Simulation summary

At the r²SCAN level, AuSc4PSe2 in P2/m, no. 10 shows a plasma frequency of 2.77 eV, a rms Fermi velocity of 3.35 ×10⁵ m/s, a resistivity times mean free path of 22.7 ×10⁻¹⁶ Ω m², a lowest plasma frequency of 2.59 eV, a highest plasma frequency of 2.97 eV and a resistivity times mean free path along best axis of 20.5 ×10⁻¹⁶ Ω m². According to r²SCAN+rVV10, C10H20I2Si2 in P-1, no. 2 has an electron mass (along a) of 4.0 m_e and an electron mass (along b) of 22 m_e. At the r²SCAN level, Cd2PtLi in Fm-3m, no. 225 shows an absorption of a small sphere in water (400 to 700 nm) of 34 μm²/μm³ and an absorption of a small sphere in water (700 to 1350 nm) of 2.0 μm²/μm³. At the r²SCAN level, NbTiZr2N in P4/mmm, no. 123 shows a volume of 16.9 Å³ per atom. At the r²SCAN level, BaYF5 in C2/c shows a distance to the next valence band of 0.02 eV. According to r²SCAN+rVV10, CoNiTe4 in P2/m, no. 10 has an absorption of a small sphere in water (400 to 700 nm) of 18 μm²/μm³ and an absorption of a small sphere in water (700 to 1350 nm) of 4.9 μm²/μm³. According to r²SCAN+rVV10 shifted to the HSE06 gap, Tb3PmLi4Te8 in R-3m, no. 166 has a refractive index at long wavelengths of 2.79, an electronic permittivity of 7.81, a refractive index at 589 nm of 3.23, a birefringence at long wavelengths of 0.133, a birefringence at 589 nm of 0.271 and an onset of direct absorption at 1 per μm of 2.69 eV. According to r²SCAN+rVV10, Ga2RbI8 in C2/m, no. 12 has a mean Bader basin volume (Rb) of 31.3 Å³, a mean Bader basin volume (Ga) of 15.4 Å³ and a mean Bader basin volume (I) of 52.0 Å³. According to r²SCAN, Au3Mg2 in Fdd2, no. 43 has a mean Bader basin volume (Mg) of 5.7 Å³ and a mean Bader basin volume (Au) of 25.4 Å³. According to r²SCAN, AlTa3B4 in Pmmm, no. 47 has a volume of 10.8 Å³ per atom. At the r²SCAN level, RhNb3Ta4 in P4/mmm, no. 123 shows an interband ε2 (3 eV) of 14 and an interband ε2 (5 eV) of 17. According to r²SCAN, Ir8Ni in I4/mmm, no. 139 has a unscreened plasma energy of free electrons of 6.09 eV, a least unscreened plasma energy over polarisations of 6.00 eV, a plasmonic quality −ε1/ε2 at 633 nm of 0.66, a sunlight absorbed by an opaque piece of 20 %, a daylight through a 10 nm film of 9 % and a width of hyperbolic range of 0.00 eV. At the r²SCAN+rVV10 level, BiAg2BaP in P4/nmm, no. 129 shows a formation energy of -0.51 eV per atom. At the r²SCAN+rVV10 level, BaPt2Sb in R-3m shows a states at Fermi level with spin-orbit coupling of 0.42 per eV per atom. According to r²SCAN, SrCuC2O6 in P-1, no. 2 has a bulk modulus of 62 GPa. According to r²SCAN, the 155Gd Mössbauer spectrum of GdNiZn in P-62m has an isomer shift against a source in SmPd3 (Gd) of 0.18 mm/s. At the r²SCAN level, Ti6NbIn in Pm-3 (remark: metallic, and in good metals electrons carry most of the heat) shows a bulk over shear modulus of 2.89, a longitudinal sound speed of 5.37 km/s, a transverse sound speed of 2.61 km/s, a mean sound speed of 2.94 km/s, a Debye temperature of 334 K and a minimum lattice thermal conductivity of 0.86 W/(m K). According to r²SCAN+U, YW2MoO8 in P2/c has a field gradient Vzz (Y) of -9.56 ×10²¹ V/m², a field gradient's asymmetry (Y) of 0.62, a field gradient Vzz (W) of -10.7 ×10²¹ V/m², a field gradient's asymmetry (W) of 0.85, a field gradient Vzz (Mo) of -9.22 ×10²¹ V/m² and a field gradient's asymmetry (Mo) of 0.31. At the r²SCAN level, SrSiF in R-3m, no. 166 shows a distance to the next valence band of 1.12 eV. According to HSE06, Ag5GdBa2Se6 in C2/m, no. 12 has a theoretical least direct gap of 2.08 eV. At the r²SCAN+U level, Ta2CuBa3O9 in C2/m, no. 12 shows a net magnetic moment of 0.00 μB per atom. According to r²SCAN+rVV10, Y2HoCs3Se6 in C2/m, no. 12 (remark: 4f levels left out) has a theoretical least direct gap of 2.55 eV. According to r²SCAN, BaCePb in P4/nmm has a magnetisation of 0.20 T and a spin polarisation at Fermi level of 85 %. At the r²SCAN level, Zn3AgMg4 in R-3m, no. 166 shows a resistivity times mean free path along worst axis of 10.7 ×10⁻¹⁶ Ω m². According to r²SCAN, YFe2SiP in I4mm has a mean Bader charge (Y) of 1.70 e, a mean Bader charge (Fe) of 0.02 e, a mean Bader charge (Si) of -0.41 e and a mean Bader charge (P) of -1.33 e. According to r²SCAN, Co3Te8 in R-3, no. 148 has a plasma frequency of 1.72 eV, a rms Fermi velocity of 3.81 ×10⁵ m/s, a resistivity times mean free path of 66.4 ×10⁻¹⁶ Ω m², a lowest plasma frequency of 1.41 eV, a highest plasma frequency of 1.86 eV and a resistivity times mean free path along best axis of 58.3 ×10⁻¹⁶ Ω m². According to r²SCAN, Pd2Y2O7 in Fd-3m, no. 227 has an electron density of states mass of 1.8 m_e, an effective density of conduction states at 300 K of 6.3e+19 per cm³, a distance to the next conduction band of 0.00 eV, a hole mass of 2.1 m_e, a hole density of states mass of 6.3 m_e and an effective density of valence states at 300 K of 3.9e+20 per cm³. At the r²SCAN level, PdCoSe3 in P-1, no. 2 shows a magnetisation of 0.13 T and a spin polarisation at Fermi level of 8 %. According to r²SCAN, Ac2OS2 in P21/c, no. 14 has a mean Bader basin volume (Ac) of 23.9 Å³, a mean Bader basin volume (O) of 14.6 Å³ and a mean Bader basin volume (S) of 31.8 Å³. At the r²SCAN+rVV10 level, C22H20Br2N4O6S2 in P-1, no. 2 shows a mean Bader charge (C) of 0.05 e, a mean Bader charge (H) of 0.19 e, a mean Bader charge (O) of -1.15 e, a mean Bader charge (N) of -1.12 e, a mean Bader charge (S) of 3.27 e and a mean Bader charge (Br) of -0.04 e. According to r²SCAN, IrMg2H5 in I4mm, no. 107 has an electrons per atom (filled shells, Ir 5d) of 8.3, a band centre from the valence band top (filled shells, Ir 5d) of -4.46 eV, an electrons per atom (filled shells, H 1s) of 1.3 and a band centre from the valence band top (filled shells, H 1s) of -6.28 eV. According to r²SCAN+U+rVV10, WRbOBr4 in C2/m, no. 12 has a hole density of states mass of 5.5 m_e, an effective density of valence states at 300 K of 3.2e+20 per cm³ and a distance to the next valence band of its spin of 0.29 eV.